Computed values

Calculations on the reaction Sn* + 4 F* + 3 SiCl4(g) → Sn vacancy + SnFCl3(g) + 3 SiFCl3(g) at a top Sn atom (originally bonded to 5 O and 1 F) on fluorinated rutile SnO2(110) surface with F coverage of 9.3 nm⁻² (in-plane supercell area: 1.29 nm2) with ωB97M-V//r²SCAN+rVV10 (remark: r2SCAN+rVV10 missed its lab check on which materials etch; sensitive to the slab's thickness) yield an overall reaction energy per atom removed of 3.20 eV. With rev-vdW-DF2, we obtain for a single N_Al defect in the first atomic layer of IrAl(110) (Al/Ir termination) (N does not stay on-site when relaxed) (remark: this method missed its lab check on pure metals; metastable, as the impurity lies lower away from the site) a substitution energy (N taken from gaseous NH3 minus 3/2 H2, Al returned to solid Al) of 4.52 eV and a segregation energy (from the like site 4.4 Å deep, negative if this site is favored) of -1.44 eV. With r²SCAN+rVV10, we obtain for molybdenum cluster (n = 3) on a bare alpha-phase Al2O3(0001) substrate (adsorption only, no surface reaction) (remark: this method missed its lab check; the flat form isn't level) an energy of the heaped or upright form less the flat-lying form of 0.35 eV. With HSE06-D3(BJ)//r²SCAN+rVV10, we obtain for the etch step (*O)2Si(OH)2 + HF(g) → (*O)SiF(OH)2 + *OH (HF breaking the Si-O back bond, with a neighbouring group of the surface as the proton's relay) on hydroxylated α-quartz SiO2(0001) with 9.7 geminal silanols per nm² (in-plane supercell area: 1.44 nm2) (remark: r2SCAN+rVV10 missed its lab check on barriers; a higher saddle may lie on the way) an activation barrier (from the adsorbed state) of 1.95 eV, a transition-state energy (relative to the separated reactants) of 1.39 eV and a reverse barrier of 0.81 eV. Calculations on the gas-phase reaction Al(CH2CHCH2)(C2H5)2 → Al(CH2CHCH2)(C2H5) + C2H5 with rev-vdW-DF2//PBE0-D3(BJ) (remark: not checked against measurements) yield a reaction enthalpy at 298 K of 284.2 kJ/mol. Calculations on Cl interstitial in amorphous In-Ga-O (In:Ga = 2:1) (at a site where it rests at charge -1 as a chloride ion, with Cl bonded to In at 2.47 Å, Ga at 2.70 Å, In at 2.83 Å, Fermi level at the conduction band minimum, against ½Cl2) with HSE06 (remark: a learned potential made the glass; not checked against measurements; one site in one model; includes a lasting rearrangement of the glass) yield a formation energy (charge -1) of -0.24 eV. With ωB97M-V//ωB97X-D3(BJ), we obtain for gaseous TaH2Cl2⁺ (cation of: dichlorodihydridotantalum) a ground-state spin multiplicity of 1. With HSE06-D3(BJ)//r²SCAN+rVV10, we obtain for the reaction AlI3* → AlI3(g) at the added Al atom (originally bonded to 5 F) on α-AlF3(01-12) with one extra AlF3 formula unit (in-plane supercell area: 1.92 nm2) (remark: not checked against measurements; a state may be metastable) a desorption energy of the etch product of 2.71 eV. Calculations on vacant O site near the junction of SiO2 with the (111) surface of Si (1.0 Å from interface 2 on the amorphous SiO2 side, bonded to 2 Si atoms, E_F at the valence-band top of Si, relative to molecular O2) with HSE06 (remark: one site in one model; not converged with the cell's size; not checked against measurements) yield a formation energy (charge +2) of 7.02 eV. Calculations on the gas-phase reaction WO2Cl2 → WOCl2 + O with CCSD(T)//PBE0-D3(BJ) (remark: not checked against measurements; a ground state's spin is unsure) yield a reaction enthalpy at 298 K of 681.8 kJ/mol. With PBEsol on HSE06 geometries, we obtain for the model's 2 Ga atoms bonded to three N and one H in the GaN in a stack of SiO2 layer on the (1-100) surface of GaN (remark: atoms' shifts narrowly missed their lab check; one small model of the interface) a mean initial-state Ga 2p binding-energy shift (relative to the mean line inside the GaN) of -0.38 eV, a lowest initial-state Ga 2p binding-energy shift (relative to the mean line inside the GaN) of -0.43 eV and a highest initial-state Ga 2p binding-energy shift (relative to the mean line inside the GaN) of -0.34 eV. With CCSD(T)//ωB97X-D3(BJ), we obtain for cleavage of the RuHF–F bond in gas-phase RuHF2 (remark: not checked against measurements; a ground state's spin is unsure) a bond dissociation energy at 0 K of 4.79 eV. Calculations on RuAl2 (I4/mmm) with PBEsol + Boltzmann transport with electron-phonon scattering (remark: the same calculation in r2SCAN missed its lab check; its Fermi surface is small, so slight doping could change this greatly; it has a gap, or nearly one, in some functional, so may be no metal) yield a phonon-limited resistivity at 295 K (along a) of 55.0 μΩ cm, a phonon-limited resistivity at 295 K (along c) of 27.4 μΩ cm, a phonon-limited resistivity at 295 K (from the conductivity's mean over directions) of 41.2 μΩ cm and an electron mean free path at 295 K, as ρλ over the phonon-limited resistivity of 34.8 nm. Calculations on an In atom (bonded to 5 O at 2.08 to 2.24 Å) in amorphous InGaZnO4 generated with a cooling rate of 270 K/ps (pristine structure from quench run 8) with r2SCAN (remark: such values missed their lab check, which had only other elements; a learned potential made the glass) yield a quadrupole coupling C_Q of ¹¹⁵In of 235 MHz and a field-gradient asymmetry η of 0.71. With HSE06, we obtain for a vacancy of C next to interstitial H in 3C-SiC (F-43m) (3C polytype, charge 0, spin 1/2, about C2v symmetry, nucleus: Si with 4 C at 1.87 to 1.89 Å, 3.0 Å from the atom with the most spin, mean of 4 alike) a net spin on the atom (in its Voronoi cell) of 0.009 electrons, a net s spin on the atom (in its PAW sphere) of 0.002 electrons, a net p spin on the atom (in its PAW sphere) of 0.003 electrons and a net d spin on the atom (in its PAW sphere) of 0.002 electrons. Calculations on the gas-phase electron-impact dissociative ionization e + GeF2Br2 → GeFBr2⁺ + F + 2e with B2GP-PLYP-D3(BJ)//ωB97X-D3(BJ) (remark: not checked against measurements) yield a thermochemical threshold energy at 0 K of 13.56 eV. With binary-encounter-Bethe (BEB) theory on Hartree-Fock orbitals with an ωB97M-V threshold, we obtain for gaseous PdMe (name: methylpalladium) (remark: not checked against measurements; Hartree-Fock's electronic state may differ from DFT's) a peak total electron-impact ionization cross section of 9.13 Å² and an electron energy at the peak of the ionization cross section of 76 eV. With optB88-vdW//r²SCAN+rVV10, we obtain for the reaction [C6H6N]* + MoO2Cl2 → Cl* + [C6H6N]MoO2Cl at a full inhibitor layer of aniline (bound by aniline + OH* → C6H6N* + H2O; 3.9 per nm²), less one molecule per cell, on a-Ta2O5 slab with 4.7 surface OH per nm² (1.27 nm² periodic slab model) (remark: not checked against measurements; one patch of a glass that a learned potential made; the slab has a lower form) a transition-state energy (relative to the separated reactants) of -0.12 eV, an activation barrier (from the adsorbed state) of 0.58 eV and a reaction energy (from the separated reactants to the separated products) of 0.39 eV. With r2SCAN, we obtain for an O atom (bonded to 3 Ga; 3.17 Å from the defect) at interstitial H (charge -1; as a hydroxyl; nearest metals Ga at 2.4 Å, Zn at 2.4 Å, Ga at 2.7 Å, Ga at 2.8 Å and Ga at 2.8 Å) in amorphous Ga-Zn-O with Ga:Zn = 1:1 (remark: not checked against measurements; a learned potential made the glass; metals trap two of the electrons, and in HSE06 such forms are almost never as stable as charge +1; includes a lasting rearrangement of the glass; without the cell's charged background, about 0.2 eV higher per unit of positive charge; with the core hole its sign may differ) an initial-state O 1s binding-energy shift (relative to its element's mean in the defect-free film) of 0.61 eV and an initial-state O 1s binding-energy shift (relative to the same atom without the defect) of -0.05 eV. With LAK on r²SCAN geometries, we obtain for an In atom (neighbours O at 2.11, 2.16, 2.21, 2.24, 2.27 and 2.30 Å; nearest metal Zn at 3.17 Å; 4.74 Å from the defect) at an O vacancy holding one H (charge 0; as H on metal; the missing O was bonded to 3 In and 1 Zn; nearest metals In at 1.8 Å, Zn at 2.1 Å, In at 2.2 Å, In at 2.4 Å and Ga at 3.3 Å) in amorphous In-Ga-Zn oxide (In:Ga:Zn = 2:1:1) (remark: a learned potential made the glass; it may ionize in a larger cell; this form is never the stable one in HSE06) a net s spin on the atom (in its PAW sphere) of 0.001 electrons, a net p spin on the atom (in its PAW sphere) of -0.002 electrons and a net d spin on the atom (in its PAW sphere) of 0.000 electrons. Calculations on the initially bare InP(110) surface at HCl coverage of 4.1 nm⁻² (in-plane supercell area: 1.47 nm2) with r²SCAN+rVV10 (remark: this method missed its lab check on level shifts) yield a shift of the vacuum level from the unmodified surface (against the potential deep in the slab) of 1.18 eV. With HSE06, we obtain for oxygen vacancy near the a-HfO2/a-InGaZnO4 interface (at a depth of 2.4 Å in amorphous InGaZnO4 from interface 1, with 1 Ga, 2 In and 1 Zn nearest neighbors) (remark: one site in one model; one charge is only metastable; the glass itself may hold the carrier; includes a wider rearrangement of the stack; not converged with the cell's size; a lower structure may be missing; this method missed its lab check; includes rebonding) a mass-weighted displacement ΔQ between the charge states (+2/0) of 19.7 amu^½ Å. With rev-vdW-DF2, we obtain for Mo((CH3)3CN)(N(CH3)2) adsorbed on Mo(110) (remark: this method missed its lab check) a formation energy (against Mo(s), CH4(g), NH3(g) and H2(g)) of 2.55 eV. With harmonic transition-state theory on r²SCAN+rVV10//rev-vdW-DF2, we obtain for the reaction CH3NC(CH3)NCH2* → CH3NC(CH3)NCH* + H* on Al/Co-terminated CoAl(110) (remark: the same calculation in rev-vdW-DF2 missed its lab check on barriers; the slab's lower magnetic state isn't used) a log10 of the forward rate constant in s⁻¹ (200 °C) of 13.0, a log10 of the forward rate constant in s⁻¹ (300 °C) of 13.1, a log10 of the forward rate constant in s⁻¹ (400 °C) of 13.1, a log10 of the backward rate constant in s⁻¹ (300 °C, per site at unit coverages) of 6.4 and a log10 of the reaction probability per collision from the gas (300 °C) of 0.0.